Relaxed structures from a DFT study of vanadium (V, which isn't a vacancy) on Al's site in Ga7AlAs8 (F-43m)

They can include metastable forms and reference structures, such as a clean host or a free molecule. Learned potentials proposed many of the starting structures, and made any amorphous part.

A periodic cell (Al3As32Ga28V, charge -3, net moment 3 μB), relaxed in HSE06:
64
Lattice="0 11.3396 0 -11.3396 0 0 0 0 11.3396" pbc="T T T"
Ga -8.508 2.828 0.005
Ga -2.846 2.828 0.01
Ga -5.676 5.661 0.002
Ga -8.508 8.49 0.01
Ga -0.009 11.326 0.007
As -7.085 1.407 1.414
As -1.408 1.425 1.407
As -9.929 4.251 1.415
As -4.248 4.259 1.417
As -7.077 7.089 1.417
As -1.384 7.097 1.385
As -9.91 9.927 1.407
As -4.238 9.952 1.385
Ga -2.836 0.008 2.836
Ga -5.697 2.843 2.85
Ga -0.013 2.826 2.846
Ga -8.493 5.639 2.85
Ga -2.805 5.681 2.804
Ga -11.328 8.499 2.836
Ga -5.654 8.53 2.804
Ga -8.509 11.323 2.846
As -4.149 7.186 4.148
As -9.931 1.405 4.245
As -4.248 1.427 4.248
As -1.418 4.259 4.247
As -9.909 7.088 4.247
As -7.077 9.916 4.247
As -1.384 9.952 4.237
As -7.1 4.235 4.285
V -5.595 5.741 5.594
Al -11.332 0.004 5.667
Ga -8.521 2.815 5.665
Ga -2.851 2.843 5.697
Ga -0.004 5.661 5.675
Ga -8.493 8.485 5.697
Ga -2.804 8.531 5.652
Ga -5.676 11.331 5.675
As -7.085 1.417 7.084
As -1.414 1.407 7.084
As -4.287 4.235 7.101
As -9.919 4.25 7.084
As -7.101 7.048 7.101
As -1.418 7.09 7.077
As -9.929 9.922 7.084
As -4.247 9.918 7.076
Ga -5.667 2.814 8.521
Ga -0.004 2.829 8.506
Ga -2.851 5.64 8.492
Ga -8.522 5.668 8.521
Ga -5.697 8.485 8.492
Ga -0.012 8.489 8.509
Ga -8.507 11.331 8.506
Ga -2.847 11.324 8.508
As -9.92 1.415 9.919
As -4.246 1.405 9.931
As -7.086 4.25 9.92
As -1.415 4.252 9.926
As -9.931 7.089 9.931
As -4.247 7.09 9.909
As -7.084 9.922 9.927
As -1.409 9.927 9.91
Al -5.668 0.003 11.332
Al -11.332 5.667 11.331
Ga -2.836 8.499 11.33

A periodic cell (Al3As32Ga28V, charge +2), relaxed in DD-RSH-CAM:
64
Lattice="0 11.3396 0 -11.3396 0 0 0 0 11.3396" pbc="T T T"
Al -0.006 5.677 0.006
Al -5.658 11.33 0.006
As -7.087 1.42 1.412
As -1.41 1.419 1.41
As -9.915 4.25 1.412
As -4.247 4.257 1.4
As -7.079 7.088 1.399
As -1.426 7.092 1.425
As -9.918 9.926 1.409
As -4.244 9.909 1.426
Ga -8.507 0.006 2.825
Ga -2.822 -0.001 2.821
Ga -11.33 2.829 2.825
Ga -5.614 2.815 2.807
Ga -2.821 5.634 2.821
Ga -8.521 5.721 2.808
Ga -11.337 8.513 2.821
Ga -5.703 8.515 2.82
As -4.251 1.399 4.25
As -1.401 4.257 4.247
As -7.078 9.935 4.248
As -1.426 9.909 4.242
As -9.92 1.416 4.255
As -7.047 4.288 4.261
As -9.936 7.085 4.25
As -4.351 6.986 4.351
Ga -2.809 2.815 5.613
Ga -8.52 8.527 5.614
Ga -5.671 0.003 5.671
Ga -8.516 2.82 5.695
V -5.704 5.631 5.7
Ga -11.332 5.665 5.67
Ga -2.82 8.515 5.703
Al -0.006 11.33 5.656
As -4.264 4.291 7.044
As -7.044 7.072 7.044
As -7.084 1.413 7.084
As -1.412 1.42 7.085
As -9.923 4.253 7.084
As -1.4 7.088 7.079
As -9.916 9.924 7.084
As -4.247 9.935 7.079
Ga -8.505 0.004 8.505
Ga -2.825 0.007 8.506
Ga -11.331 2.831 8.505
Ga -5.695 2.821 8.515
Ga -8.516 5.642 8.515
Ga -2.809 5.721 8.521
Ga -11.329 8.51 8.506
Ga -5.614 8.527 8.52
As -9.922 1.412 9.921
As -4.256 1.416 9.92
As -7.084 4.253 9.922
As -1.412 4.25 9.915
As -9.921 7.079 9.92
As -4.25 7.086 9.936
As -7.085 9.923 9.916
As -1.411 9.925 9.915
Ga -11.336 0 11.335
Ga -8.505 2.83 11.329
Ga -2.825 2.829 11.329
Ga -5.67 5.665 11.332
Ga -8.507 8.51 11.329
Ga -2.822 8.514 11.336

A periodic cell (Al3As32Ga28V, charge +2, net moment 4 μB), relaxed in DD-RSH-CAM:
64
Lattice="0 11.3396 0 -11.3396 0 0 0 0 11.3396" pbc="T T T"
Al -0.002 5.667 0.003
Al -5.668 11.334 0.003
As -7.086 1.406 1.406
As -1.416 1.415 1.415
As -9.929 4.25 1.406
As -4.248 4.253 1.418
As -7.083 7.088 1.418
As -1.411 7.084 1.41
As -9.921 9.919 1.415
As -4.252 9.925 1.41
Ga -8.497 0.006 2.83
Ga -2.827 -0.001 2.826
Ga -11.329 2.839 2.83
Ga -5.663 2.825 2.816
Ga -8.51 5.673 2.817
Ga -2.829 5.693 2.829
Ga -11.337 8.509 2.826
Ga -5.643 8.507 2.829
As -4.247 1.411 4.246
As -7.108 4.228 4.214
As -1.419 4.253 4.247
As -9.924 7.089 4.246
As -7.083 9.916 4.247
As -9.936 1.4 4.258
As -4.26 7.076 4.259
As -1.411 9.925 4.25
Ga -8.507 2.829 5.649
Ga -2.829 8.506 5.643
Ga -5.657 0.003 5.658
Ga -2.817 2.825 5.663
V -5.699 5.637 5.696
Ga -11.332 5.678 5.658
Ga -8.51 8.519 5.663
Al -0.002 11.334 5.666
As -7.086 1.414 7.086
As -1.405 1.405 7.084
As -9.922 4.25 7.086
As -4.216 4.229 7.106
As -7.107 7.12 7.105
As -1.419 7.088 7.083
As -9.931 9.931 7.084
As -4.247 9.916 7.083
Ga -8.498 0.004 8.498
Ga -2.83 0.008 8.496
Ga -11.331 2.837 8.498
Ga -5.649 2.829 8.506
Ga -8.506 5.687 8.506
Ga -2.817 5.672 8.51
Ga -11.328 8.506 8.496
Ga -5.664 8.519 8.509
As -9.923 1.412 9.922
As -4.26 1.399 9.936
As -7.086 4.25 9.921
As -1.406 4.251 9.93
As -9.937 7.076 9.936
As -4.247 7.089 9.923
As -7.085 9.93 9.93
As -1.417 9.919 9.919
Ga -11.333 0.003 11.332
Ga -8.499 2.837 11.33
Ga -2.83 2.839 11.328
Ga -5.657 5.678 11.331
Ga -8.497 8.506 11.328
Ga -2.827 8.509 11.336

A periodic cell (Al3As32Ga28V, charge +1, net moment 1 μB), relaxed in DD-RSH-CAM:
64
Lattice="0 11.3396 0 -11.3396 0 0 0 0 11.3396" pbc="T T T"
Ga -5.662 5.683 0
Al -0.005 5.665 0.006
Ga -2.829 8.507 0
Al -5.668 11.337 0.006
As -7.083 1.408 1.402
As -1.416 1.412 1.41
As -9.929 4.249 1.401
As -4.249 4.244 1.409
As -7.083 7.092 1.412
As -1.408 7.082 1.409
As -9.916 9.919 1.411
As -4.25 9.924 1.406
Ga -8.499 0.011 2.834
Ga -2.829 0.004 2.833
Ga -11.334 2.841 2.833
Ga -5.672 2.833 2.822
Ga -8.507 5.667 2.816
Ga -2.831 5.69 2.829
Ga -11.33 8.508 2.831
Ga -5.643 8.51 2.834
As -4.255 1.412 4.241
As -7.106 4.236 4.227
As -1.418 4.253 4.245
As -9.915 7.079 4.243
As -7.081 9.917 4.238
As -1.408 9.921 4.246
As -9.938 1.398 4.253
As -4.251 7.074 4.255
Ga -5.663 0.003 5.667
Ga -8.508 2.828 5.657
Ga -2.823 2.828 5.66
V -5.692 5.644 5.698
Ga -11.334 5.683 5.668
Ga -8.506 8.518 5.662
Ga -2.831 8.515 5.655
Al -0.004 11.338 5.669
As -7.082 1.412 7.083
As -1.407 1.41 7.08
As -9.915 4.248 7.079
As -4.217 4.233 7.101
As -7.111 7.109 7.103
As -1.421 7.086 7.077
As -9.931 9.924 7.078
As -4.25 9.918 7.083
Ga -8.497 0.002 8.498
Ga -2.83 0.009 8.501
Ga -11.326 2.838 8.501
Ga -5.646 2.831 8.511
Ga -8.512 5.689 8.519
Ga -2.818 5.67 8.513
Ga -11.337 8.509 8.501
Ga -5.669 8.516 8.508
As -9.917 1.407 9.915
As -4.257 1.395 9.932
As -7.081 4.244 9.913
As -1.4 4.249 9.922
As -9.943 7.075 9.932
As -4.25 7.087 9.916
As -7.08 9.93 9.927
As -1.418 9.919 9.916
Ga -11.334 0.003 11.337
Ga -8.5 2.839 11.332
Ga -2.828 2.84 11.33
Ga -8.501 8.509 11.33

A periodic cell (Al3As32Ga28V, net moment 2 μB), relaxed in DD-RSH-CAM:
64
Lattice="0 11.3396 0 -11.3396 0 0 0 0 11.3396" pbc="T T T"
Al -0.007 5.671 0.004
Al -5.666 11.328 0.004
As -7.083 1.408 1.402
As -1.414 1.42 1.412
As -9.926 4.254 1.4
As -4.243 4.254 1.415
As -7.081 7.091 1.411
As -1.409 7.091 1.41
As -9.918 9.923 1.413
As -4.246 9.926 1.409
Ga -8.501 0.002 2.833
Ga -2.831 0.002 2.83
Ga -11.333 2.836 2.831
Ga -5.663 2.826 2.818
Ga -8.509 5.673 2.817
Ga -2.831 5.684 2.83
Ga -11.333 8.505 2.832
Ga -5.653 8.503 2.829
As -4.251 1.418 4.249
As -7.105 4.231 4.223
As -1.415 4.255 4.242
As -9.918 7.084 4.249
As -7.078 9.921 4.242
As -1.411 9.926 4.245
As -9.939 1.398 4.254
As -4.256 7.08 4.258
Ga -5.668 0.001 5.666
Ga -8.516 2.819 5.655
Ga -2.819 2.826 5.661
V -5.696 5.64 5.695
Ga -11.337 5.667 5.665
Ga -8.509 8.518 5.66
Ga -2.83 8.505 5.655
Al -0.005 11.328 5.666
As -7.081 1.425 7.083
As -1.403 1.409 7.081
As -4.222 4.232 7.103
As -9.913 4.254 7.081
As -7.104 7.114 7.103
As -1.412 7.09 7.08
As -9.925 9.931 7.083
As -4.245 9.924 7.078
Ga -8.499 0.007 8.498
Ga -2.831 0.001 8.499
Ga -11.329 2.836 8.496
Ga -5.654 2.822 8.516
Ga -8.515 5.681 8.514
Ga -2.819 5.674 8.51
Ga -11.335 8.504 8.501
Ga -5.661 8.518 8.508
As -9.917 1.419 9.919
As -4.253 1.397 9.936
As -7.082 4.255 9.913
As -1.401 4.252 9.923
As -9.937 7.082 9.935
As -4.252 7.085 9.918
As -7.084 9.932 9.923
As -1.414 9.923 9.919
Ga -11.335 0.002 11.335
Ga -8.497 2.838 11.33
Ga -2.832 2.836 11.331
Ga -5.666 5.667 11.337
Ga -8.502 8.504 11.332
Ga -2.832 8.503 11.334

A periodic cell (Al3As32Ga28V, charge -1, net moment 3 μB), relaxed in DD-RSH-CAM:
64
Lattice="0 11.3396 0 -11.3396 0 0 0 0 11.3396" pbc="T T T"
Ga -5.668 5.668 0
Ga 0.001 11.337 -0.001
As -7.085 1.406 1.405
As -1.417 1.42 1.416
As -4.254 4.246 1.426
As -9.929 4.251 1.405
As -7.09 7.081 1.425
As -1.386 7.091 1.386
As -9.916 9.919 1.416
As -4.245 9.95 1.385
Ga -2.836 0.005 2.835
Ga -11.338 2.835 2.839
Ga -5.703 2.838 2.845
Ga -8.497 5.633 2.845
Ga -2.801 5.686 2.801
Ga -11.331 8.5 2.836
Ga -5.65 8.534 2.8
Ga -8.501 11.338 2.84
As -4.144 7.193 4.143
As -1.387 9.949 4.244
As -9.943 1.393 4.256
As -4.253 1.423 4.251
As -7.112 4.224 4.268
As -1.427 4.246 4.254
As -9.912 7.084 4.251
As -7.088 9.909 4.253
Ga -8.517 2.819 5.647
V -5.598 5.737 5.599
Ga -2.847 2.838 5.701
Ga 0 5.668 5.666
Ga -8.497 8.49 5.701
Ga -2.801 8.534 5.651
Al -11.338 11.337 5.675
Ga -5.669 11.336 5.667
As -7.085 1.419 7.085
As -1.406 1.407 7.084
As -4.268 4.223 7.112
As -9.918 4.251 7.084
As -7.112 7.068 7.111
As -1.425 7.08 7.089
As -9.928 9.93 7.085
As -4.255 9.91 7.088
Ga -8.499 0.001 8.498
Ga -11.334 2.836 8.498
Ga -5.647 2.819 8.518
Ga -2.847 5.634 8.497
Ga -8.517 5.688 8.516
Ga -5.702 8.489 8.496
Ga 0.001 8.497 8.501
Ga -2.839 11.337 8.5
As -9.92 1.414 9.921
As -4.255 1.392 9.942
As -7.085 4.251 9.917
As -1.405 4.25 9.927
As -9.944 7.08 9.941
As -4.253 7.084 9.912
As -7.085 9.93 9.928
As -1.417 9.919 9.917
Ga -8.499 2.837 11.335
Ga -2.84 2.835 11.336
Al -11.338 5.661 11.336
Ga -8.502 8.496 11.336
Ga -2.837 8.499 11.331
Al -5.675 11.338 11.336

A periodic cell (Al3As32Ga28V, charge -2), relaxed in DD-RSH-CAM:
64
Lattice="0 11.3396 0 -11.3396 0 0 0 0 11.3396" pbc="T T T"
Ga -5.666 5.672 0.002
Ga -0.001 11.334 0
As -7.078 1.406 1.395
As -1.417 1.421 1.417
As -4.253 4.248 1.426
As -9.93 4.257 1.396
As -7.088 7.084 1.428
As -1.4 7.08 1.398
As -9.914 9.918 1.417
As -4.255 9.936 1.398
Ga -8.493 0 2.837
Ga -2.838 0 2.836
Ga -11.336 2.843 2.838
Ga -2.838 5.702 2.838
Ga -11.336 8.497 2.836
Ga -5.633 8.499 2.838
Ga -5.713 2.841 2.852
Ga -8.495 5.622 2.852
As -4.249 1.42 4.249
As -9.916 7.086 4.248
As -4.245 7.09 4.245
As -9.931 1.404 4.253
As -1.426 4.247 4.252
As -7.063 4.272 4.277
As -7.089 9.909 4.252
As -1.398 9.937 4.253
Ga -8.491 2.845 5.625
Ga -2.837 8.499 5.632
Al -11.336 0 5.666
Ga -2.852 2.84 5.712
V -5.659 5.676 5.658
Ga -0.003 5.671 5.665
Ga -8.496 8.483 5.712
Ga -5.665 11.332 5.665
As -7.081 1.423 7.078
As -1.396 1.405 7.079
As -9.912 4.255 7.079
As -4.277 4.272 7.061
As -7.064 7.059 7.062
As -1.427 7.086 7.088
As -9.93 9.94 7.078
As -4.251 9.909 7.089
Ga -8.494 0.007 8.495
Ga -2.839 0.001 8.493
Ga -11.329 2.842 8.495
Ga -5.627 2.845 8.488
Ga -2.852 5.622 8.493
Ga -8.491 5.709 8.489
Ga -11.335 8.497 8.492
Ga -5.714 8.483 8.494
As -9.922 1.414 9.921
As -4.255 1.406 9.931
As -7.08 4.255 9.911
As -1.397 4.257 9.931
As -9.93 7.081 9.931
As -4.248 7.086 9.913
As -7.078 9.939 9.931
As -1.418 9.918 9.912
Al -5.667 0.001 11.335
Ga -8.495 2.841 11.326
Ga -2.839 2.843 11.337
Al -11.335 5.668 11.335
Ga -8.492 8.497 11.337
Ga -2.838 8.498 11.334

A periodic cell (Al3As32Ga28V, charge -4), relaxed in DD-RSH-CAM:
64
Lattice="0 11.3396 0 -11.3396 0 0 0 0 11.3396" pbc="T T T"
Ga -8.499 2.836 0.001
Ga -2.842 2.837 0.008
Ga -5.672 5.664 0
Ga -8.498 8.494 0.009
As -7.07 1.402 1.398
As -1.409 1.425 1.408
As -9.934 4.266 1.398
As -4.252 4.251 1.419
As -7.084 7.084 1.42
As -1.399 7.09 1.399
As -9.911 9.927 1.408
As -4.246 9.936 1.399
Ga -2.842 0.007 2.842
Ga -0.01 2.836 2.842
Ga -2.836 5.687 2.834
Ga -11.328 8.493 2.841
Ga -5.648 8.499 2.835
Ga -8.5 11.326 2.842
Ga -5.721 2.843 2.861
Ga -8.492 5.615 2.86
As -9.933 1.403 4.244
As -4.247 1.435 4.247
As -9.902 7.088 4.247
As -4.222 7.114 4.222
As -1.397 9.938 4.244
As -7.056 4.279 4.298
As -1.421 4.252 4.25
As -7.084 9.915 4.25
Ga -8.499 2.836 5.635
V -5.636 5.701 5.637
Ga -2.834 8.503 5.646
Ga -2.861 2.843 5.72
Ga 0 5.663 5.669
Ga -8.492 8.474 5.719
Al -11.337 11.338 5.661
Ga -5.672 11.335 5.668
As -7.08 1.43 7.079
As -1.399 1.403 7.071
As -9.906 4.255 7.079
As -4.298 4.277 7.059
As -7.06 7.037 7.059
As -1.419 7.084 7.08
As -9.933 9.936 7.071
As -4.252 9.918 7.082
Ga -5.638 2.834 8.5
Ga 0 2.837 8.498
Ga -2.861 5.617 8.49
Ga -8.502 5.697 8.501
Ga -5.718 8.475 8.49
Ga -0.011 8.492 8.499
Ga -8.498 11.337 8.498
Ga -2.843 11.326 8.499
As -9.908 1.428 9.908
As -4.246 1.403 9.932
As -7.081 4.254 9.906
As -1.398 4.267 9.931
As -9.932 7.091 9.932
As -4.248 7.088 9.902
As -7.069 9.937 9.93
As -1.409 9.926 9.912
Ga -11.337 -0.001 11.336
Al -11.338 5.676 11.336
Ga -2.843 8.492 11.329
Al -5.66 11.337 11.336

A periodic cell (Al3As32Ga28V, charge -4, net moment 2 μB), relaxed in DD-RSH-CAM:
64
Lattice="0 11.3396 0 -11.3396 0 0 0 0 11.3396" pbc="T T T"
Al -5.658 0.007 0.001
Ga -8.524 2.812 0.023
Ga -2.854 2.825 0.011
Al -11.328 5.678 0.001
Ga -5.673 5.662 0
Ga -8.51 8.482 0.012
Ga -2.853 8.482 0.003
Ga -0.003 11.333 0.009
As -7.069 1.397 1.408
As -1.405 1.431 1.407
As -9.94 4.266 1.409
As -4.252 4.263 1.416
As -7.072 7.084 1.417
As -1.372 7.094 1.383
As -9.905 9.931 1.407
As -4.242 9.964 1.382
Ga -2.844 0.014 2.838
Ga -5.702 2.84 2.844
Ga -0.006 2.828 2.848
Ga -8.496 5.632 2.845
Ga -2.801 5.684 2.796
Ga -11.32 8.492 2.838
Ga -5.651 8.535 2.796
Ga -8.507 11.33 2.848
As -4.133 7.203 4.119
As -4.255 1.435 4.239
As -9.901 7.081 4.239
As -1.379 9.956 4.24
As -9.941 1.395 4.25
As -7.108 4.226 4.27
As -1.427 4.254 4.253
As -7.082 9.909 4.253
V -5.584 5.753 5.583
Al -11.331 0.003 5.676
Ga -8.528 2.807 5.665
Ga -2.865 2.829 5.718
Ga 0.001 5.662 5.675
Ga -8.507 8.471 5.718
Ga -2.809 8.527 5.657
Ga -5.674 11.337 5.674
As -7.08 1.422 7.083
As -1.404 1.4 7.081
As -4.277 4.237 7.114
As -9.913 4.256 7.082
As -7.099 7.06 7.114
As -1.417 7.083 7.074
As -9.936 9.931 7.081
As -4.252 9.92 7.074
Ga -5.661 2.815 8.521
Ga -0.001 2.828 8.5
Ga -2.852 5.635 8.495
Ga -8.52 5.675 8.521
Ga -5.699 8.485 8.495
Ga -0.008 8.483 8.504
Ga -8.508 11.334 8.501
Ga -2.853 11.328 8.504
As -9.92 1.417 9.902
As -4.257 1.401 9.927
As -7.094 4.241 9.924
As -1.402 4.263 9.934
As -9.935 7.079 9.927
As -4.251 7.085 9.894
As -7.072 9.933 9.934
As -1.413 9.922 9.911

A periodic cell (Al3As32Ga28V, charge -3, net moment 5 μB), relaxed in DD-RSH-CAM:
64
Lattice="0 11.3396 0 -11.3396 0 0 0 0 11.3396" pbc="T T T"
Ga -2.848 2.844 0.012
Ga -5.665 5.671 0.001
Ga -8.493 8.487 0.011
Ga -11.338 11.336 0.002
As -7.08 1.39 1.37
As -1.412 1.426 1.411
As -9.941 4.258 1.374
As -4.252 4.268 1.442
As -7.067 7.086 1.44
As -1.399 7.086 1.396
As -9.912 9.919 1.415
As -4.248 9.936 1.399
Ga -2.84 0.005 2.846
Ga -5.699 2.802 2.827
Ga -0.003 2.836 2.842
Ga -8.527 5.643 2.829
Ga -8.498 11.333 2.839
Ga -2.834 5.715 2.862
Ga -5.623 8.495 2.865
Ga 0.001 8.492 2.851
As -9.965 1.368 4.249
As -7.232 4.101 4.188
As -1.41 4.264 4.248
As -7.071 9.921 4.248
As -1.388 9.951 4.248
As -4.24 1.437 4.257
As -9.896 7.095 4.259
As -4.185 7.145 4.279
V -5.749 5.603 5.518
Ga -8.574 2.762 5.678
Ga -2.84 2.858 5.695
Ga -11.336 5.669 5.667
Ga -8.481 8.497 5.696
Ga -2.797 8.537 5.658
Ga -5.666 11.338 5.665
Al -0.017 11.322 5.667
As -7.07 1.424 7.089
As -1.398 1.418 7.072
As -9.914 4.261 7.092
As -4.25 4.285 7.068
As -7.056 7.092 7.077
As -1.396 7.103 7.086
As -9.919 9.942 7.076
As -4.234 9.936 7.088
Ga -8.496 0 8.515
Ga -2.83 0.015 8.514
Ga -5.624 2.848 8.497
Ga -0.002 2.833 8.519
Ga -8.489 5.71 8.496
Ga -2.838 5.656 8.488
Ga -11.321 8.503 8.517
Ga -5.682 8.497 8.495
As -9.908 1.423 9.925
As -4.253 1.414 9.942
As -7.065 4.269 9.902
As -1.42 4.26 9.926
As -9.922 7.079 9.944
As -4.237 7.096 9.914
As -7.077 9.919 9.928
As -1.402 9.934 9.916
Ga -8.491 2.844 11.313
Al -0.02 5.669 11.32
Ga -2.83 8.505 11.331
Al -5.667 11.318 11.321

A periodic cell (Al3As32Ga28V, charge -3, net moment 3 μB), relaxed in DD-RSH-CAM with forces of up to 0.17 eV/Å left:
64
Lattice="0 11.3396 0 -11.3396 0 0 0 0 11.3396" pbc="T T T"
Ga -8.508 2.828 0.001
Ga -2.861 2.837 0.02
Ga -5.676 5.662 0.003
Ga -8.497 8.474 0.019
Ga -0.008 11.328 0.005
As -7.083 1.402 1.408
As -1.413 1.429 1.402
As -9.934 4.253 1.408
As -4.261 4.266 1.437
As -7.073 7.074 1.438
As -1.375 7.096 1.374
As -9.904 9.925 1.401
As -4.24 9.961 1.374
Ga -2.84 0.013 2.839
Ga -0.018 2.83 2.848
Ga -2.793 5.69 2.804
Ga -11.321 8.498 2.836
Ga -5.647 8.543 2.803
Ga -8.506 11.32 2.849
Ga -5.722 2.839 2.863
Ga -8.497 5.612 2.865
As -4.096 7.243 4.134
As -9.952 1.386 4.248
As -4.249 1.434 4.248
As -9.904 7.088 4.245
As -1.369 9.967 4.233
As -7.131 4.205 4.316
As -1.423 4.256 4.254
As -7.081 9.915 4.253
V -5.576 5.755 5.522
Al -11.334 0.001 5.676
Ga -8.554 2.781 5.678
Ga -2.848 2.834 5.708
Ga -0.004 5.662 5.671
Ga -8.498 8.484 5.706
Ga -2.771 8.563 5.669
Ga -5.676 11.334 5.673
As -7.09 1.412 7.088
As -1.41 1.4 7.085
As -9.925 4.248 7.086
As -4.28 4.236 7.085
As -7.096 7.054 7.082
As -1.413 7.089 7.081
As -9.933 9.922 7.083
As -4.246 9.925 7.079
Ga -5.666 2.827 8.505
Ga -0.014 2.835 8.514
Ga -2.858 5.634 8.483
Ga -8.508 5.671 8.505
Ga -5.701 8.478 8.48
Ga -0.004 8.483 8.518
Ga -8.503 11.319 8.516
Ga -2.854 11.332 8.52
As -9.917 1.419 9.912
As -4.266 1.413 9.935
As -7.084 4.252 9.912
As -1.423 4.263 9.935
As -9.923 7.071 9.934
As -4.251 7.085 9.897
As -7.072 9.912 9.933
As -1.411 9.925 9.911
Al -5.673 0.004 11.327
Al -11.331 5.663 11.326
Ga -2.842 8.493 11.325

A periodic cell (Al3As32Ga28V, charge -2, net moment 2 μB), relaxed in DD-RSH-CAM:
64
Lattice="0 11.3396 0 -11.3396 0 0 0 0 11.3396" pbc="T T T"
Ga -8.505 2.83 0.002
Ga -2.842 2.83 0.005
Ga -5.671 5.664 -0.001
Ga -8.506 8.493 0.005
Ga -0.001 11.335 -0.001
As -7.086 1.402 1.408
As -1.411 1.422 1.41
As -9.933 4.25 1.407
As -4.252 4.25 1.421
As -7.085 7.083 1.42
As -1.383 7.097 1.383
As -9.914 9.925 1.41
As -4.239 9.953 1.383
Ga -2.834 0.007 2.833
Ga -5.7 2.836 2.846
Ga -0.007 2.83 2.842
Ga -8.499 5.636 2.846
Ga -2.798 5.679 2.796
Ga -11.328 8.502 2.834
Ga -5.656 8.538 2.796
Ga -8.507 11.329 2.843
As -4.132 7.204 4.131
As -9.94 1.397 4.25
As -4.248 1.422 4.247
As -9.913 7.087 4.248
As -1.383 9.953 4.239
As -7.11 4.226 4.274
As -1.423 4.251 4.251
As -7.084 9.914 4.251
V -5.586 5.75 5.587
Al -11.335 0 5.671
Ga -8.522 2.814 5.657
Ga -2.847 2.836 5.699
Ga 0 5.664 5.67
Ga -8.499 8.489 5.699
Ga -2.797 8.538 5.655
Ga -5.672 11.336 5.67
As -7.088 1.416 7.088
As -1.408 1.403 7.085
As -9.921 4.248 7.087
As -4.275 4.224 7.111
As -7.112 7.061 7.111
As -1.422 7.083 7.084
As -9.932 9.927 7.086
As -4.253 9.914 7.083
Ga -5.658 2.812 8.523
Ga -0.001 2.83 8.503
Ga -2.847 5.637 8.499
Ga -8.524 5.677 8.523
Ga -5.699 8.489 8.498
Ga -0.007 8.493 8.505
Ga -8.505 11.334 8.504
Ga -2.843 11.329 8.505
As -9.919 1.416 9.919
As -4.25 1.396 9.939
As -7.089 4.247 9.921
As -1.407 4.25 9.931
As -9.94 7.086 9.939
As -4.249 7.088 9.913
As -7.086 9.928 9.931
As -1.412 9.925 9.914
Al -5.671 0 11.335
Al -11.336 5.664 11.335
Ga -2.834 8.501 11.329

A periodic cell (Al3As32Ga28V, charge -4, net moment 4 μB), relaxed in DD-RSH-CAM:
64
Lattice="0 11.3396 0 -11.3396 0 0 0 0 11.3396" pbc="T T T"
Al -5.659 0.006 0.005
Ga -8.529 2.81 0.021
Ga -2.848 2.828 0.006
Al -11.326 5.673 0.005
Ga -8.507 8.487 0.006
Ga -2.856 8.481 0.004
Ga -0.007 11.329 0.009
As -7.072 1.402 1.409
As -1.406 1.43 1.409
As -9.936 4.263 1.413
As -4.247 4.264 1.41
As -7.074 7.087 1.412
As -1.37 7.093 1.38
As -9.904 9.932 1.406
As -4.244 9.964 1.381
Ga -2.846 0.014 2.838
Ga -5.695 2.843 2.838
Ga -8.494 5.637 2.842
Ga -2.807 5.691 2.793
Ga -11.318 8.492 2.836
Ga -5.649 8.532 2.792
Ga -8.504 11.329 2.848
Ga -0.009 2.831 2.851
As -4.15 7.192 4.122
As -4.253 1.436 4.243
As -9.902 7.085 4.243
As -1.374 9.96 4.239
As -9.934 1.402 4.251
As -7.093 4.24 4.258
As -1.432 4.259 4.253
As -7.079 9.908 4.253
V -5.578 5.748 5.62
Ga -2.814 8.523 5.64
Al -11.327 0.006 5.676
Ga -8.514 2.821 5.655
Ga -2.864 2.831 5.717
Ga -0.002 5.663 5.677
Ga -8.504 8.473 5.716
Ga -5.672 11.335 5.677
As -7.085 1.422 7.08
As -1.406 1.4 7.079
As -4.274 4.214 7.132
As -9.911 4.254 7.078
As -7.112 7.067 7.125
As -1.425 7.087 7.07
As -9.938 9.926 7.08
As -4.247 9.915 7.069
Ga -11.338 2.827 8.497
Ga -5.665 2.801 8.533
Ga -2.854 5.637 8.493
Ga -8.527 5.674 8.526
Ga -5.695 8.488 8.492
Ga -0.012 8.48 8.503
Ga -8.513 11.333 8.499
Ga -2.853 11.325 8.503
As -9.924 1.415 9.903
As -4.253 1.395 9.934
As -7.095 4.242 9.924
As -1.397 4.265 9.93
As -9.939 7.082 9.932
As -4.252 7.085 9.892
As -7.071 9.939 9.93
As -1.417 9.918 9.912
Ga -5.673 5.662 11.338

A periodic cell (Al3As32Ga28V, charge -3, net moment 3 μB), relaxed in DD-RSH-CAM:
64
Lattice="0 11.3396 0 -11.3396 0 0 0 0 11.3396" pbc="T T T"
Ga -8.51 2.826 0.004
Ga -2.844 2.83 0.011
Ga -5.675 5.662 0.001
Ga -8.506 8.492 0.01
Ga -0.007 11.327 0.006
As -7.085 1.404 1.409
As -1.409 1.424 1.407
As -9.932 4.251 1.409
As -4.25 4.257 1.418
As -7.08 7.087 1.418
As -1.378 7.099 1.379
As -9.911 9.927 1.407
As -4.236 9.958 1.379
Ga -2.838 0.011 2.837
Ga -5.699 2.837 2.847
Ga -0.014 2.828 2.844
Ga -8.499 5.636 2.847
Ga -2.796 5.678 2.795
Ga -11.326 8.498 2.837
Ga -5.656 8.54 2.795
Ga -8.508 11.322 2.844
As -4.129 7.206 4.128
As -9.937 1.399 4.245
As -4.248 1.428 4.248
As -1.419 4.256 4.25
As -9.907 7.089 4.247
As -7.08 9.915 4.249
As -1.378 9.958 4.234
As -7.113 4.222 4.273
V -5.587 5.748 5.586
Al -11.334 0.002 5.669
Ga -8.526 2.809 5.664
Ga -2.848 2.837 5.7
Ga -0.003 5.662 5.674
Ga -8.499 8.487 5.7
Ga -2.795 8.541 5.654
Ga -5.675 11.332 5.674
As -7.086 1.415 7.086
As -1.409 1.403 7.084
As -9.921 4.249 7.085
As -4.275 4.222 7.113
As -7.114 7.06 7.113
As -1.419 7.087 7.079
As -9.933 9.927 7.084
As -4.249 9.916 7.079
Ga -5.667 2.809 8.527
Ga -0.003 2.827 8.508
Ga -2.848 5.637 8.498
Ga -8.528 5.669 8.527
Ga -5.699 8.488 8.497
Ga -0.012 8.491 8.507
Ga -8.509 11.332 8.508
Ga -2.845 11.323 8.507
As -9.92 1.415 9.919
As -4.247 1.399 9.937
As -7.087 4.249 9.922
As -1.409 4.253 9.93
As -9.937 7.088 9.937
As -4.246 7.09 9.908
As -7.083 9.927 9.93
As -1.41 9.926 9.911
Al -5.671 0.002 11.333
Al -11.334 5.664 11.333
Ga -2.837 8.498 11.328
